Relaxed structures from a DFT study of these cases:
- Pt on Si's site with added H near the interface of Si4O5N2 on Si(001)
- Pt on Si's site near the interface of Si4O5N2 on Si(001)

They can include metastable forms and reference structures, such as a clean host or a free molecule. Learned potentials proposed many of the starting structures, and made any amorphous part.

A periodic cell (H7N22O54PtSi153, charge -1), relaxed in r2SCAN:
237
Lattice="11.5491 0 0 0 11.5491 0 -0.5436 -0.5228 28.8671" pbc="T T T"
O 10.912 7.308 0.168
O 3.295 11.337 0.316
O 0.388 11.364 0.297
Si 10.293 11.428 0.502
Si 2.194 3.565 0.648
Si 9.297 3.852 0.573
O 5.129 6.035 0.585
Si 4.937 11.262 0.623
Si 4.559 7.549 0.65
Si 5.197 3.292 0.828
Si 9.466 7.461 1.01
Si 2.26 7.607 1.013
Si 1.839 11.365 1.119
Si 9.55 1.8 1.813
O 5.544 8.085 1.833
Si 5.458 5.251 2.032
Si 1.781 5.539 2.01
Si 9.541 9.595 1.964
Si 5.474 1.466 2.135
Si 1.826 1.841 2.23
Si 9.366 5.528 2.229
Si 5.521 9.675 2.286
Si 1.806 9.44 2.381
Si 7.569 1.737 3.263
Si 11.341 1.877 3.413
Si 7.372 5.627 3.408
Si 11.393 5.575 3.423
Si 7.601 9.671 3.391
Si 3.634 5.575 3.499
Si 11.326 9.475 3.518
Si 3.684 1.741 3.631
Si 3.675 9.583 3.741
Si 7.47 3.674 4.723
Si 7.478 7.627 4.703
Si 11.346 -0.079 4.788
Si 7.564 -0.045 4.82
Si 11.339 7.515 4.812
Si 3.679 3.705 4.913
Si 11.36 3.725 4.859
Si 3.68 7.527 4.873
Si 3.625 -0.083 5.054
Si 9.383 3.733 6.147
Si 9.386 7.552 6.133
Si 5.64 -0.098 6.227
Si 9.456 -0.078 6.196
Si 1.727 3.706 6.238
Si 5.623 3.698 6.213
Si 1.717 7.553 6.188
Si 5.621 7.576 6.186
Si 1.651 -0.091 6.259
Si 9.387 5.651 7.541
Si 1.688 9.495 7.536
Si 9.418 9.499 7.503
Si 1.702 1.808 7.617
Si 5.604 1.798 7.594
Si 9.418 1.839 7.557
Si 5.625 5.649 7.557
Si 1.724 5.65 7.584
Si 5.596 9.503 7.553
Si 3.661 1.785 8.927
Si 7.512 1.794 8.948
Si 11.324 1.831 8.938
Si 3.676 5.667 8.927
Si 11.324 5.654 8.921
Si 3.628 9.523 8.874
Si 7.517 9.512 8.911
Si 11.328 9.509 8.893
Si 7.504 5.661 8.961
Si 3.642 -0.137 10.283
Si 7.493 -0.131 10.313
Si 11.319 -0.111 10.264
Si -0.189 3.73 10.306
Si 3.668 3.71 10.273
Si 7.497 3.714 10.293
Si 3.638 7.631 10.27
Si 7.489 7.615 10.297
Si 11.34 7.608 10.261
Si 1.696 -0.116 11.61
Si 9.42 3.668 11.63
Si 1.707 7.618 11.642
Si 9.432 7.629 11.627
Si 5.552 -0.162 11.668
Si 9.425 -0.145 11.671
Si 1.762 3.705 11.661
Si 5.574 3.727 11.657
Si 5.546 7.739 11.65
Si 9.465 5.64 12.855
Si 5.513 5.755 12.866
Si 1.734 1.766 13.045
Si 5.549 1.768 13.008
Si 9.43 1.765 13.049
Si 1.75 5.654 12.977
Si 1.744 9.57 13.004
Si 9.388 9.508 13.079
Si 5.487 9.598 13.212
Si 7.5 5.797 14.061
Si -0.22 5.461 14.261
Si 3.684 5.773 14.349
Si -0.189 9.43 14.326
Si -0.194 1.703 14.433
Si 7.47 1.72 14.378
Si 3.666 1.756 14.433
Pt 3.532 9.306 14.545
Si 7.502 9.629 14.493
Si 7.328 3.856 15.277
H 2.174 9.055 15.381
Si -0.088 7.39 15.534
Si 7.526 7.564 15.618
Si 3.602 3.814 15.732
Si -0.185 -0.257 15.79
Si 3.743 -0.243 15.776
Si -0.268 3.605 15.822
Si 7.624 -0.036 16.048
Si 3.798 7.541 16.084
Si 9.069 3.858 16.741
Si 5.627 4.416 16.796
Si 9.51 7.088 16.773
Si 1.767 0.124 17.002
H 1.788 1.626 17.023
Si 1.711 6.845 16.979
Si 5.814 6.751 17.007
Si 1.691 4.35 17.072
Si 5.581 -0.093 17.296
N 9.304 5.424 17.416
Si 9.686 -0.056 17.464
O 8.311 2.752 17.775
O 5.385 10.075 18.234
O 6.029 3.905 18.346
O 1.325 7.789 18.287
N 5.656 1.302 18.424
N 9.783 7.622 18.427
O 10.243 1.102 18.531
O 9.479 10.225 18.469
Si 6.907 2.562 18.592
O 1.98 3.669 18.552
O 6.325 6.889 18.563
Si 9.72 5.995 18.95
Si 1.847 -0.086 19.348
Si 9.395 8.926 19.427
O 11.149 5.429 19.475
N 3.563 -0.136 19.622
O 3.412 8.638 19.575
Si 4.432 9.908 19.559
Si 1.803 8.345 19.716
Si 4.548 1.287 19.784
Si 7.171 7.029 19.925
Si 10.872 1.304 20.027
N 1.05 1.456 19.953
Si 1.927 3.005 20.029
N 7.811 8.641 20.029
O 7.417 2.283 20.098
N 8.518 5.9 20.147
N 1.191 9.968 20.076
N 3.491 2.494 20.569
O 1.373 7.077 20.731
O 7.565 -0.331 20.815
Si 0.461 5.675 20.832
O 10.372 9.015 20.779
O 5.411 9.673 20.83
O 10.6 -0.016 20.916
O 10.157 2.49 20.889
O 1.337 4.264 20.983
H 6.186 6.814 20.987
Si 7.018 9.717 21.074
Si 7.057 1.159 21.229
Si -0.103 10.186 21.188
N 5.378 1.133 21.344
Si 9.035 5.621 21.747
H 2.914 0.495 22.096
Si 3.889 1.588 22.066
N 10.766 5.841 22.05
O 8.635 4.134 22.245
Si 9.264 2.65 22.256
O 8.008 1.63 22.451
O 8.121 6.669 22.587
O 7.324 9.251 22.613
O 0.528 10.381 22.686
Si 7.24 7.798 23.325
O 5.651 7.411 23.377
O 3.953 2.041 23.638
O 10.193 2.424 23.552
H 1.288 4.748 23.745
Si 10.97 6.154 23.731
O 10.802 7.743 24.072
Si 1.01 10.894 24.171
H 7.084 4.378 24.345
N 0.873 5.464 24.326
O 3.231 8.087 24.34
O 2.52 -0.069 24.376
O 9.664 5.529 24.487
O 0.068 0.558 24.664
Si 4.712 7.51 24.692
Si 3.587 1.043 24.911
Si 10.49 1.672 24.945
N 7.84 7.745 24.931
N 0.88 9.483 25.13
N 7.116 4.951 25.178
Si 8.392 6.084 25.33
Si 10.906 8.756 25.341
O 4.92 0.277 25.421
O 4.603 6.027 25.381
O 9.791 9.919 25.431
Si 2.2 8.505 25.546
O 9.206 0.926 25.596
N 5.38 8.623 25.822
O 10.98 2.804 25.977
Si 1.355 5.556 25.979
Si 7.061 8.833 26.037
N 7.272 10.556 26.023
O 3.035 1.959 26.127
Si 5.738 5.146 26.173
O 1.82 7.084 26.23
Si 8.9 11.021 26.24
O 2.483 4.476 26.403
O 2.963 9.393 26.649
Si 5.934 -0.076 26.655
O 10.881 7.917 26.72
N 5.101 3.674 26.795
Si 3.406 3.289 27.016
N 0.009 5.265 27.019
N 8.87 6.158 26.957
Si 4.455 9.11 27.172
O 6.492 1.302 27.305
Si -0.395 3.624 27.352
O 6.294 6.039 27.422
Si 10.459 6.518 27.434
O 7.453 8.387 27.556
O 9.223 11.021 27.833
Si 6.083 2.757 27.931
N 5.098 10.546 27.881
Si 7.625 6.802 27.957
O 0.732 2.831 28.184
O 4.369 7.895 28.215
O 9.902 3.607 28.342
O 7.44 3.454 28.464
H 1.201 7.337 28.525
N 3.192 2.988 28.729

A periodic cell (H7N22O54PtSi153, charge -1), relaxed in r2SCAN:
237
Lattice="11.5491 0 0 0 11.5491 0 -0.5436 -0.5228 28.8671" pbc="T T T"
O 10.912 7.295 0.16
O 0.383 11.343 0.29
O 3.29 11.316 0.31
Si 10.288 11.417 0.494
Si 2.194 3.551 0.648
Si 9.298 3.841 0.574
O 5.134 6.016 0.581
Si 4.556 7.527 0.644
Si 4.932 11.243 0.622
Si 5.198 3.277 0.827
Si 9.465 7.442 1.002
Si 2.256 7.582 1.008
Si 1.833 11.344 1.113
Si 9.544 1.782 1.81
O 5.535 8.065 1.829
Si 5.454 5.234 2.032
Si 1.77 5.517 2.011
Si 9.53 9.576 1.954
Si 5.464 1.447 2.132
Si 1.817 1.82 2.225
Si 9.357 5.513 2.229
Si 5.51 9.654 2.285
Si 1.796 9.416 2.373
Si 7.558 1.711 3.26
Si 11.331 1.848 3.413
Si 11.38 5.547 3.427
Si 7.363 5.604 3.411
Si 7.591 9.645 3.386
Si 3.623 5.55 3.496
Si 11.314 9.447 3.509
Si 3.672 1.713 3.628
Si 3.662 9.555 3.737
Si 7.453 3.644 4.721
Si 7.464 7.603 4.703
Si 7.549 -0.075 4.818
Si 11.323 7.489 4.809
Si 11.33 11.436 4.787
Si 3.659 3.678 4.909
Si 11.338 3.692 4.863
Si 3.664 7.5 4.869
Si 3.608 11.436 5.051
Si 9.37 7.519 6.132
Si 1.707 3.672 6.236
Si 5.602 3.668 6.207
Si 9.357 3.691 6.155
Si 1.701 7.522 6.185
Si 5.602 7.546 6.182
Si 5.622 11.415 6.225
Si 9.438 11.428 6.196
Si 1.634 11.421 6.258
Si 9.36 5.617 7.537
Si 1.671 9.458 7.54
Si 9.393 9.458 7.512
Si 1.678 1.771 7.613
Si 5.575 1.766 7.586
Si 9.39 1.786 7.564
Si 1.702 5.617 7.58
Si 5.6 5.617 7.553
Si 5.569 9.466 7.554
Si 3.636 1.741 8.922
Si 7.472 1.739 8.949
Si 11.301 1.782 8.938
Si 3.653 5.631 8.924
Si 11.297 5.618 8.912
Si 3.607 9.479 8.884
Si 7.484 9.46 8.918
Si 11.307 9.465 8.896
Si 7.476 5.631 8.959
Si 3.602 -0.176 10.288
Si 11.297 -0.159 10.269
Si 3.655 3.669 10.26
Si 7.493 3.673 10.268
Si 11.346 3.69 10.291
Si 3.603 7.582 10.281
Si 7.431 7.571 10.324
Si 11.309 7.56 10.262
Si 7.415 11.357 10.322
Si 1.669 -0.186 11.636
Si 9.368 -0.17 11.628
Si 9.411 3.649 11.617
Si 1.746 3.662 11.643
Si 5.579 3.661 11.621
Si 1.665 7.588 11.649
Si 9.394 7.599 11.624
Si 5.484 7.673 11.701
Si 5.474 11.288 11.719
Si 5.492 5.649 12.866
Si 9.457 5.614 12.865
Si 1.744 1.731 13.03
Si 5.564 1.712 12.976
Si 9.408 1.732 13.009
Si 1.748 5.606 12.963
Si 1.756 9.496 13.04
Si 9.284 9.508 13.04
Si 5.302 9.489 13.314
Si 7.483 5.754 14.058
Si 11.273 9.482 14.242
Si -0.203 5.479 14.262
Si -0.21 1.698 14.374
Si 3.702 1.744 14.395
Si 7.474 1.686 14.364
Si 3.666 5.601 14.357
Si 7.404 9.608 14.509
Pt 3.423 9.38 14.72
Si 7.338 3.812 15.28
Si -0.168 7.472 15.443
Si 7.534 7.536 15.605
Si 3.699 3.695 15.719
Si -0.168 -0.227 15.773
Si 3.816 -0.101 15.796
Si 11.227 3.596 15.766
Si 3.971 7.376 15.844
H 1.979 9.355 15.811
Si 7.624 -0.037 16.053
Si 1.855 7.86 16.525
Si 9.065 3.866 16.751
Si 5.673 4.383 16.832
Si 9.514 7.114 16.765
Si 1.833 0.097 16.957
H 1.663 1.81 16.989
Si 1.736 3.418 16.954
Si 5.862 6.707 17.004
Si 5.597 0.001 17.318
N 9.302 5.445 17.39
Si 9.712 -0.034 17.454
O 8.358 2.78 17.826
O 1.418 8.212 18.074
O 5.411 10.149 18.235
O 6.085 3.942 18.398
N 9.806 7.638 18.42
O 10.282 1.121 18.526
N 5.718 1.353 18.489
O 1.998 3.705 18.549
O 9.512 10.247 18.461
O 6.316 6.939 18.565
Si 6.959 2.599 18.653
Si 9.714 6.005 18.928
Si 1.885 -0.007 19.346
O 11.13 5.404 19.437
Si 9.423 8.949 19.419
N 3.595 -0.07 19.63
Si 1.828 8.476 19.608
O 3.448 8.703 19.584
Si 4.468 9.97 19.557
Si 4.59 1.34 19.819
N 1.076 1.517 19.941
Si 7.178 7.069 19.921
Si 10.894 1.344 20.025
Si 1.962 3.057 20.049
N 7.839 8.675 20.028
N 8.518 5.926 20.129
N 1.217 10.065 20.069
O 7.468 2.332 20.159
O 1.341 7.145 20.499
N 3.519 2.546 20.601
O 7.598 -0.292 20.845
Si 0.469 5.732 20.753
O 10.411 9.057 20.76
O 5.444 9.727 20.829
O 10.626 0.036 20.93
O 10.187 2.53 20.887
O 1.379 4.346 20.951
H 6.198 6.863 20.987
Si 7.048 9.753 21.079
Si -0.078 10.235 21.184
Si 7.089 1.194 21.271
N 5.407 1.181 21.383
Si 9.062 5.657 21.725
N 10.8 5.9 22.008
H 2.935 0.534 22.103
Si 3.911 1.626 22.096
O 8.681 4.171 22.24
Si 9.3 2.683 22.261
O 8.046 1.664 22.49
O 8.144 6.7 22.565
O 7.341 9.272 22.616
O 0.545 10.396 22.687
Si 7.256 7.814 23.317
O 5.667 7.42 23.369
O 10.239 2.447 23.549
O 3.963 2.063 23.669
H 1.311 4.77 23.718
Si 10.992 6.176 23.704
O 10.821 7.759 24.062
Si 1.023 10.9 24.176
H 7.091 4.385 24.321
N 0.883 5.47 24.309
O 3.243 8.081 24.332
O 2.533 -0.062 24.374
O 9.68 5.547 24.453
O 0.081 0.563 24.673
Si 4.726 7.505 24.683
Si 3.595 1.045 24.926
Si 10.499 1.676 24.942
N 7.855 7.747 24.922
N 0.895 9.487 25.129
N 7.131 4.947 25.16
Si 8.408 6.084 25.31
Si 10.919 8.761 25.34
O 4.926 0.271 25.427
O 4.618 6.016 25.361
O 9.802 9.922 25.427
Si 2.213 8.501 25.538
O 9.206 0.925 25.571
N 5.392 8.61 25.821
O 10.971 2.802 25.988
Si 1.362 5.552 25.967
Si 7.072 8.827 26.034
N 7.279 10.55 26.02
O 3.036 1.949 26.145
Si 5.75 5.135 26.158
O 1.826 7.08 26.219
Si 8.905 11.024 26.229
O 2.491 4.473 26.392
O 2.977 9.385 26.642
Si 5.939 -0.088 26.661
O 10.888 7.916 26.714
N 5.108 3.666 26.789
N 8.882 6.15 26.938
Si 3.411 3.289 27.019
N 0.017 5.261 27.009
Si 4.465 9.094 27.171
O 6.497 1.29 27.309
Si -0.392 3.625 27.357
O 6.303 6.027 27.408
Si 10.467 6.514 27.425
O 7.465 8.376 27.551
O 9.226 11.031 27.822
Si 6.087 2.748 27.93
Si 7.635 6.787 27.943
N 5.105 10.529 27.884
O 0.737 2.825 28.178
O 4.369 7.873 28.208
O 9.913 3.618 28.357
O 7.449 3.442 28.453
H 1.198 7.311 28.519
N 3.194 2.986 28.73

A periodic cell (H7N22O54PtSi153, charge -1), relaxed in r2SCAN:
237
Lattice="11.5491 0 0 0 11.5491 0 -0.5436 -0.5228 28.8671" pbc="T T T"
O 10.905 7.297 0.163
O 3.293 11.334 0.321
O 0.387 11.362 0.3
Si 10.292 11.425 0.502
Si 9.292 3.846 0.571
O 5.133 6.03 0.592
Si 4.935 11.257 0.626
Si 2.188 3.564 0.657
Si 4.56 7.543 0.653
Si 5.188 3.287 0.832
Si 9.461 7.456 1.006
Si 2.261 7.601 1.016
Si 1.836 11.362 1.123
Si 9.55 1.796 1.816
O 5.544 8.08 1.836
Si 5.459 5.244 2.039
Si 1.782 5.536 2.019
Si 9.541 9.589 1.963
Si 5.473 1.461 2.139
Si 1.825 1.837 2.239
Si 9.367 5.523 2.228
Si 5.521 9.671 2.289
Si 1.806 9.435 2.382
Si 7.57 1.73 3.268
Si 11.34 1.872 3.42
Si 7.377 5.615 3.416
Si 11.393 5.573 3.426
Si 7.603 9.663 3.393
Si 3.636 5.57 3.507
Si 11.326 9.47 3.519
Si 3.685 1.734 3.637
Si 3.676 9.577 3.744
Si 7.48 3.663 4.737
Si 7.483 7.62 4.708
Si 7.567 -0.055 4.825
Si 11.347 -0.087 4.793
Si 11.341 7.511 4.815
Si 3.684 3.699 4.92
Si 11.364 3.724 4.862
Si 3.683 7.523 4.878
Si 3.626 -0.091 5.059
Si 9.392 7.548 6.139
Si 5.642 -0.109 6.23
Si 9.459 -0.089 6.203
Si 1.73 3.701 6.241
Si 5.629 3.689 6.222
Si 9.396 3.727 6.163
Si 1.72 7.549 6.192
Si 5.625 7.569 6.19
Si 1.651 -0.099 6.264
Si 1.691 9.488 7.545
Si 9.426 9.49 7.518
Si 1.707 1.802 7.619
Si 5.611 1.785 7.6
Si 9.447 1.823 7.568
Si 1.728 5.646 7.587
Si 5.629 5.644 7.564
Si 9.39 5.652 7.552
Si 5.597 9.494 7.56
Si 3.663 1.777 8.928
Si 7.532 1.802 8.936
Si 11.33 5.641 8.927
Si 3.679 5.66 8.931
Si 3.631 9.514 8.884
Si 7.518 9.508 8.919
Si 11.337 9.493 8.912
Si 11.348 1.793 8.968
Si 7.505 5.674 8.975
Si -0.172 -0.152 10.318
Si 3.641 -0.142 10.288
Si 7.538 -0.12 10.294
Si -0.19 3.711 10.305
Si 3.667 3.702 10.272
Si 7.504 3.718 10.286
Si 3.625 7.619 10.28
Si 7.473 7.627 10.331
Si 11.343 7.587 10.274
Si 5.584 -0.075 11.613
Si 9.42 3.657 11.629
Si 5.58 3.763 11.642
Si 9.434 7.615 11.638
Si 9.453 -0.159 11.679
Si 1.756 3.664 11.653
Si 1.699 7.579 11.666
Si 5.509 7.771 11.686
Si 1.754 11.332 11.706
Si 9.448 5.623 12.863
Si 5.492 5.769 12.883
Si 1.744 1.735 13.049
Si 5.565 1.82 12.997
Si 1.735 5.599 12.977
Si 9.439 1.755 13.05
Si 1.914 9.432 13.129
Si 9.458 9.493 13.087
Si 5.548 9.733 13.156
Si 7.481 5.797 14.07
Si -0.237 5.421 14.26
Si -0.187 1.675 14.435
Si 7.479 1.73 14.374
Si 3.679 1.838 14.419
Si 3.654 5.691 14.359
Si -0.109 9.388 14.361
Si 7.541 9.647 14.496
Pt 3.78 9.38 14.656
Si 7.307 3.857 15.29
Si -0.152 7.348 15.535
Si 7.455 7.571 15.623
Si 3.845 -0.091 15.73
Si -0.156 -0.283 15.796
Si -0.291 3.569 15.83
Si 3.59 3.799 15.754
H 4.907 9.32 15.8
Si 3.633 7.427 15.997
Si 7.645 -0.014 16.051
Si 9.05 3.848 16.747
Si 5.61 4.414 16.817
Si 9.443 7.081 16.766
Si 1.817 0.08 16.97
H 1.846 1.586 16.992
Si 1.612 6.787 16.972
Si 5.708 6.755 16.991
Si 1.659 4.314 17.072
Si 5.602 -0.024 17.308
N 9.275 5.418 17.411
Si 9.702 -0.062 17.459
O 8.304 2.754 17.798
O 5.377 10.121 18.213
O 1.314 7.768 18.273
O 6.036 3.935 18.372
N 9.759 7.621 18.412
O 10.246 1.099 18.525
N 5.666 1.333 18.463
O 6.264 6.926 18.541
O 9.47 10.226 18.465
Si 6.907 2.59 18.628
O 1.973 3.651 18.555
Si 9.699 5.996 18.941
Si 1.853 -0.091 19.331
Si 9.381 8.923 19.417
O 11.128 5.432 19.467
O 3.406 8.65 19.537
Si 4.428 9.921 19.536
N 3.563 -0.123 19.627
Si 1.8 8.34 19.692
Si 4.545 1.298 19.806
N 1.049 1.444 19.94
Si 7.135 7.037 19.895
Si 10.871 1.294 20.024
Si 1.918 2.998 20.034
N 7.795 8.644 20.015
O 7.417 2.309 20.135
N 8.489 5.907 20.131
N 1.185 9.962 20.053
N 3.479 2.499 20.588
O 1.368 7.074 20.716
O 7.551 -0.324 20.815
Si 0.447 5.677 20.822
O 10.367 9.006 20.765
O 5.401 9.674 20.808
O 10.598 -0.027 20.91
O 10.159 2.478 20.891
O 1.316 4.261 20.977
H 6.163 6.82 20.968
Si 7.005 9.721 21.064
Si 7.052 1.165 21.246
Si -0.104 10.175 21.173
N 5.372 1.142 21.367
Si 9.015 5.624 21.731
N 10.748 5.847 22.038
H 2.909 0.494 22.106
Si 3.878 1.592 22.083
O 8.629 4.133 22.228
Si 9.262 2.65 22.255
O 8.013 1.623 22.467
O 8.102 6.665 22.579
O 7.307 9.248 22.602
O 0.535 10.364 22.671
Si 7.226 7.797 23.317
O 5.636 7.409 23.375
O 10.19 2.437 23.556
O 3.935 2.043 23.655
H 1.276 4.749 23.733
Si 10.953 6.152 23.721
O 10.786 7.74 24.068
Si 1.004 10.883 24.159
H 7.069 4.377 24.342
N 0.857 5.461 24.317
O 3.221 8.083 24.34
O 2.511 -0.077 24.381
O 9.649 5.525 24.478
O 0.055 0.547 24.638
Si 4.702 7.507 24.692
Si 3.574 1.037 24.921
Si 10.488 1.667 24.939
N 7.828 7.744 24.924
N 0.871 9.476 25.124
N 7.104 4.948 25.175
Si 8.38 6.082 25.323
Si 10.897 8.75 25.339
O 4.911 0.273 25.425
O 4.593 6.025 25.383
O 9.782 9.914 25.433
Si 2.19 8.498 25.545
O 9.205 0.923 25.596
N 5.371 8.621 25.821
O 10.995 2.786 25.979
Si 1.343 5.548 25.971
Si 7.053 8.832 26.033
N 7.267 10.555 26.024
O 3.024 1.948 26.142
Si 5.727 5.142 26.173
O 1.81 7.075 26.226
Si 8.895 11.019 26.241
O 2.471 4.467 26.398
Si 5.927 -0.079 26.658
O 10.874 7.911 26.717
O 2.952 9.383 26.652
N 5.09 3.67 26.797
N 8.861 6.156 26.95
Si 3.396 3.285 27.019
N -0.002 5.256 27.013
Si 4.447 9.105 27.173
O 6.485 1.299 27.307
Si -0.402 3.615 27.35
O 6.286 6.034 27.422
Si 10.45 6.511 27.428
O 7.446 8.384 27.552
O 9.219 11.019 27.834
Si 6.072 2.753 27.935
N 5.091 10.542 27.883
Si 7.618 6.799 27.953
O 0.717 2.831 28.2
O 4.368 7.89 28.217
O 9.882 3.596 28.323
O 7.426 3.451 28.476
H 1.198 7.326 28.528
N 3.183 2.99 28.734

A periodic cell (H7N22O54PtSi153, net moment 1 μB), relaxed in r2SCAN:
237
Lattice="11.5491 0 0 0 11.5491 0 -0.5436 -0.5228 28.8671" pbc="T T T"
O 10.914 7.301 0.167
O 0.385 11.35 0.294
O 3.294 11.324 0.314
Si 10.291 11.42 0.494
Si 2.197 3.552 0.644
Si 9.299 3.846 0.577
O 5.136 6.021 0.583
Si 4.558 7.532 0.646
Si 4.936 11.248 0.622
Si 5.203 3.281 0.827
Si 9.466 7.447 1.005
Si 2.257 7.588 1.007
Si 1.836 11.35 1.114
Si 9.546 1.787 1.81
O 5.534 8.068 1.836
Si 5.457 5.238 2.032
Si 1.773 5.522 2.007
Si 9.533 9.582 1.954
Si 5.47 1.452 2.134
Si 1.82 1.826 2.226
Si 9.359 5.518 2.231
Si 5.513 9.659 2.285
Si 1.799 9.422 2.372
Si 7.564 1.72 3.261
Si 11.334 1.857 3.411
Si 7.365 5.613 3.41
Si 11.384 5.555 3.423
Si 7.594 9.654 3.384
Si 3.625 5.557 3.493
Si 11.317 9.455 3.508
Si 3.676 1.722 3.627
Si 3.665 9.564 3.736
Si 7.459 3.656 4.722
Si 7.467 7.612 4.699
Si 7.554 -0.067 4.816
Si 11.327 7.496 4.805
Si 11.334 11.445 4.784
Si 3.663 3.688 4.906
Si 11.343 3.702 4.86
Si 3.667 7.508 4.864
Si 3.612 11.446 5.049
Si 9.374 7.53 6.126
Si 9.443 -0.109 6.193
Si 1.712 3.684 6.233
Si 5.606 3.68 6.204
Si 9.365 3.707 6.155
Si 1.705 7.531 6.18
Si 5.606 7.555 6.176
Si 5.627 11.426 6.221
Si 1.637 11.432 6.253
Si 5.605 5.63 7.548
Si 9.37 5.635 7.539
Si 1.674 9.468 7.532
Si 5.575 9.476 7.547
Si 9.399 9.468 7.505
Si 1.682 1.783 7.607
Si 5.581 1.778 7.58
Si 9.393 1.801 7.559
Si 1.706 5.629 7.576
Si 3.641 1.758 8.913
Si 7.476 1.753 8.944
Si 11.304 1.803 8.929
Si 3.658 5.642 8.918
Si 11.31 5.639 8.917
Si 3.61 9.492 8.872
Si 7.49 9.468 8.909
Si 11.313 9.479 8.889
Si 7.481 5.639 8.954
Si 3.607 -0.162 10.272
Si 7.424 -0.184 10.308
Si 11.288 -0.14 10.252
Si 3.658 3.683 10.255
Si 7.494 3.685 10.268
Si 11.347 3.708 10.288
Si 3.61 7.598 10.27
Si 7.45 7.578 10.314
Si 11.324 7.587 10.272
Si 9.369 -0.165 11.623
Si 1.665 -0.134 11.602
Si 1.749 3.693 11.636
Si 5.578 3.67 11.62
Si 9.414 3.655 11.615
Si 9.406 7.601 11.627
Si 1.692 7.617 11.662
Si 5.497 7.666 11.678
Si 5.481 11.301 11.698
Si 9.467 5.614 12.867
Si 5.503 5.66 12.867
Si 5.569 1.715 12.968
Si 9.401 1.735 13.003
Si 1.731 1.762 13.016
Si 1.756 5.63 12.968
Si 9.289 9.51 13.034
Si 1.73 9.576 13.024
Si 5.348 9.492 13.274
Si 7.492 5.756 14.058
Si -0.193 5.472 14.268
Si 11.267 9.482 14.259
Si -0.218 1.692 14.365
Si 3.692 1.742 14.366
Si 7.472 1.683 14.364
Si 3.675 5.634 14.356
Si 7.419 9.602 14.515
Pt 3.442 9.333 14.663
Si 7.341 3.812 15.271
Si -0.176 7.462 15.454
Si 7.538 7.531 15.609
Si 3.706 3.696 15.709
Si -0.206 -0.229 15.776
Si 3.766 -0.129 15.767
Si 11.22 3.577 15.768
H 1.982 9.277 15.762
Si 3.988 7.389 15.917
Si 7.614 -0.045 16.051
Si 1.836 7.839 16.569
Si 9.058 3.858 16.753
Si 5.68 4.367 16.829
Si 9.508 7.104 16.783
Si 1.737 3.397 16.948
Si 1.781 0.092 16.975
H 1.682 1.759 16.978
Si 5.887 6.683 17.026
Si 5.583 -0.04 17.303
N 9.298 5.433 17.399
Si 9.69 -0.041 17.472
O 8.345 2.753 17.801
O 1.388 8.231 18.095
O 5.382 10.114 18.215
O 6.078 3.911 18.39
N 9.803 7.626 18.431
O 10.271 1.113 18.532
N 5.692 1.327 18.454
O 1.992 3.666 18.536
O 9.501 10.231 18.463
Si 6.949 2.564 18.633
O 6.326 6.912 18.581
Si 9.712 5.991 18.942
Si 1.871 -0.013 19.374
O 11.133 5.395 19.438
Si 9.415 8.938 19.432
N 3.585 -0.086 19.614
Si 1.813 8.472 19.635
O 3.433 8.689 19.585
Si 4.456 9.952 19.556
Si 4.581 1.324 19.809
N 1.064 1.508 19.949
Si 7.18 7.049 19.945
Si 10.878 1.339 20.036
N 7.832 8.658 20.036
O 7.464 2.291 20.131
Si 1.958 3.043 20.054
N 8.519 5.908 20.142
N 1.208 10.063 20.089
O 1.333 7.137 20.509
N 3.515 2.529 20.589
O 7.597 -0.311 20.839
Si 0.464 5.721 20.764
O 10.406 9.051 20.768
O 5.439 9.718 20.819
O 10.608 0.029 20.934
O 10.175 2.53 20.89
O 1.381 4.337 20.941
H 6.189 6.844 21
Si 7.042 9.739 21.087
Si -0.092 10.234 21.204
Si 7.088 1.174 21.264
N 5.404 1.165 21.363
Si 9.06 5.648 21.744
N 10.8 5.888 22.016
H 2.937 0.52 22.096
Si 3.913 1.612 22.092
O 8.669 4.163 22.25
Si 9.292 2.677 22.271
O 8.036 1.657 22.48
O 8.143 6.704 22.563
O 7.332 9.267 22.621
O 0.534 10.404 22.698
Si 7.253 7.81 23.329
O 5.666 7.416 23.373
O 10.235 2.436 23.551
O 3.972 2.053 23.66
H 1.288 4.737 23.743
Si 10.995 6.173 23.715
O 10.828 7.757 24.064
Si 1.022 10.905 24.19
H 7.096 4.377 24.331
N 0.887 5.469 24.315
O 3.244 8.084 24.335
O 2.535 -0.06 24.371
O 9.676 5.546 24.451
O 0.085 0.57 24.686
Si 4.725 7.504 24.689
Si 3.599 1.044 24.927
N 7.857 7.745 24.929
Si 10.498 1.678 24.952
N 0.896 9.489 25.134
N 7.131 4.948 25.164
Si 8.409 6.081 25.318
Si 10.92 8.762 25.343
O 4.93 0.272 25.428
O 4.617 6.017 25.367
O 9.804 9.924 25.424
Si 2.215 8.505 25.543
O 9.206 0.926 25.576
N 5.393 8.611 25.824
O 10.963 2.813 25.988
Si 1.366 5.555 25.975
Si 7.073 8.827 26.039
N 7.28 10.55 26.022
O 3.039 1.955 26.138
Si 5.751 5.137 26.163
O 1.826 7.084 26.223
Si 8.906 11.023 26.232
O 2.494 4.476 26.398
O 2.979 9.39 26.646
Si 5.943 -0.085 26.662
O 10.887 7.919 26.717
N 5.111 3.667 26.791
N 8.885 6.148 26.945
Si 3.415 3.29 27.019
N 0.02 5.265 27.016
Si 4.467 9.098 27.174
O 6.502 1.292 27.31
Si -0.39 3.628 27.361
O 6.305 6.03 27.412
Si 10.47 6.517 27.431
O 7.468 8.377 27.555
O 9.229 11.029 27.824
Si 6.092 2.75 27.93
Si 7.637 6.789 27.947
N 5.108 10.534 27.886
O 0.742 2.824 28.175
O 4.373 7.88 28.213
O 9.922 3.621 28.369
O 7.454 3.446 28.453
H 1.199 7.32 28.519
N 3.198 2.985 28.73
